Simulation summary

[r2SCAN] Cu2HgSnTe4 (I-42m), Lu substituting for Sn, 1 in 4: substitutional energy = -2.02 eV
[HSE06] MgGa2SnAs4 (I-42m), Cd dopant on a Ga site, on 1 of 10 sublattice sites (remark: doubtful: it includes the strain energy of another functional's geometry): substitutional energy = 1.37 eV
[PBEsol] ZrSiP2 (P1), As dopant on a P site (next to 1 Si), on 1 of 14 sublattice sites: substitutional energy = 0.46 eV
[MACE-MPA-0 (machine-learned potential)] Pb3Sn2SeTe4 (Cm), As substituting for Te (site 2 of 4), 1 in 12: substitutional energy = 1.08 eV
[PET-OMat-S (machine-learned potential)] NbVP (P31m), W dopant on a vanadium site, on 1 of 9 sublattice sites: substitutional energy = 0.97 eV
[SevenNet-l3i5 (machine-learned potential)] Sc6GeSe2S3 (C2/m), Lu dopant on a Sc site (site 2 of 2), on 1 of 18 sublattice sites: substitutional energy = -0.07 eV
[PBEsol] Hf3Si2 (P4/mbm), Mo substituting for Si, 1 in 12: substitutional energy = 3.50 eV
[r2SCAN+rVV10] Cu2SnCl6 (R3), O dopant on a Cl site (site 2 of 2), on 1 of 24 sublattice sites: substitutional energy = 0.75 eV
[r2SCAN+rVV10] Ti3B4 (C2/m), C dopant on a B site (3-fold site), on 1 of 20 sublattice sites (remark: doubtful: it includes the strain energy of another functional's geometry): substitutional energy = 0.80 eV
[r2SCAN+SOC] NaAgIn2Te4 (I-42m), Hg dopant on an In site, on 1 of 8 sublattice sites (remark: doubtful: it includes the strain energy of another functional's geometry): substitutional energy = 1.20 eV
[r2SCAN] Cu2HgSiS2Se2 (Fmm2), In dopant on a Si site, on 1 of 4 sublattice sites: substitutional energy = 0.30 eV
[r2SCAN] ZrTiIr2Co2Zn2 (P-4m2), Na dopant on a Zr site, on 1 of 4 sublattice sites: substitutional energy = 4.16 eV